First-principles data

Crystal	Space group	System	observed	Theory	Remark	Result
lithium perrhenate	I4₁cd	-	-	DFT-HSE06	doubtful	hole conductivity effective mass (directional harmonic mean) 7.170 m_0
ordered In₀.₂Sc₀.₈N	I4/m	-	-	DFT-PBEsol	-	hole conductivity effective mass (directional harmonic mean) 0.433 m_0; G_Hill 141.7 GPa; Hill-averaged Young's modulus 345.4 GPa; second-order elastic constant C11 379.7 GPa; second-order elastic constant C12 113.3 GPa
Na₄K₂I₅Cl	C2/m	applied [010]–[001] shear of +2.4%	-	DFT-HSE06	-	hole conductivity effective mass (directional harmonic mean) 0.987 m_0; strain-induced change in total energy 0.424 meV per atom; stress in shear 0.160 GPa
KAgC2N2	R-3m	-2% uniaxial strain along [1-100]	-	TASK	doubtful	hole conductivity effective mass (directional harmonic mean) 3.468 m_0
Cu₂MnHfS₄	Fmm2	-	-	DFT-HSE06	doubtful	hole conductivity effective mass (directional harmonic mean) 1.464 m_0
Au₃NbS₃Se	R3m	-	-	DFT-r2SCAN	-	hole conductivity effective mass (directional harmonic mean) 0.585 m_0
silica	P2₁2₁2₁	(001) biaxial strain, ε = +1%	-	DFT-r2SCAN	-	hole conductivity effective mass (directional harmonic mean) 1.758 m_0
Cs₃AuGe₄	Pmmn	-	-	DFT-r2SCAN	doubtful	hole conductivity effective mass (directional harmonic mean) 0.479 m_0
GaAl₄P₄As	R3m	applied [0001]–[112̄0] shear of +3.6%	-	TM	doubtful: the cell isn't fully relaxed	hole conductivity effective mass (directional harmonic mean) 0.368 m_0; median optical excitation energy 4.721 eV; strain-induced change in total energy 3.355 meV per atom; stress in shear 1.425 GPa
Au2AlBSe4	I-4	on the lattice of Ag2AlBSe4	-	DFT-r2SCAN	-	hole conductivity effective mass (directional harmonic mean) 0.688 m_0
K₂SF₂Cl₄	I4/mmm	at the lattice parameters of K₂SeF₂Cl₄	-	DFT-PBEsol	-	hole conductivity effective mass (directional harmonic mean) 1.685 m_0
ThSeF₂	Pmmn	-	-	mTASK	-	hole conductivity effective mass (directional harmonic mean) 0.516 m_0
C₂Cl₄N₃P	Cmcm	[001] axis strained by -3%, remaining dimensions unchanged	-	r2SCAN+D3(BJ)	-	hole conductivity effective mass (directional harmonic mean) 1.842 m_0; strain-induced change in total energy 2.068 meV per atom; σ_uniaxial (tensile > 0) -1.291 GPa
CsRbSn2O3	R-3m	-	-	MS2	-	hole conductivity effective mass (directional harmonic mean) 0.255 m_0
GeH₃Br	Cmc2₁	-	-	DFT (LDA)	-	hole conductivity effective mass (directional harmonic mean) 0.844 m_0
Li₁₀Zn₄O₉	P4₂/nmc	(001) biaxial strain, ε = +1.5%	-	SG4	-	hole conductivity effective mass (directional harmonic mean) 1.607 m_0
C₂₆H₃₄N₄	P1̄	P = 1 GPa	-	rVV10	doubtful: the cell isn't fully relaxed	hole conductivity effective mass (directional harmonic mean) 1.542 m_0
Cd₂GeSiN₄	I4̄2m	-	-	TASK	-	hole conductivity effective mass (directional harmonic mean) 1.364 m_0
Pb₂ZrO₂Se₂	I4/mmm	+1% strain applied along the [110] axis	-	DFT-PBEsol	-	hole conductivity effective mass (directional harmonic mean) 0.263 m_0; strain-induced change in total energy 1.285 meV per atom; σ_uniaxial (tensile > 0) 2.050 GPa
delafossite ScCuO₂	R3̄m	(112̄0) biaxial strain, ε = +1.5%	-	DFT-PBEsol	doubtful	hole conductivity effective mass (directional harmonic mean) 0.925 m_0
InCl3	-	sheet	-	HSEsol	doubtful	hole conductivity effective mass (directional harmonic mean) 1.373 m_0
Tl₂PdF₃I	Amm2	-	-	DFT-r2SCAN	doubtful	hole conductivity effective mass (directional harmonic mean) 0.845 m_0
wurtzite zinc telluride	P6₃mc	(101̄0) biaxial strain, ε = -0.8%	unstrained ZnTe (zinc blende, F-43m): hole mass 0.6 m_e (single value)	DFT-r2SCAN	-	hole conductivity effective mass (directional harmonic mean) 0.306 m_0; strain-induced change in total energy 1.167 meV per atom; mean in-plane stress (negative in compression) -0.785 GPa
C₆H₂Br₂N₂O	P2₁2₁2₁	P = 1 GPa	-	rVV10	doubtful: two programs disagree under rVV10	hole conductivity effective mass (directional harmonic mean) 6.843 m_0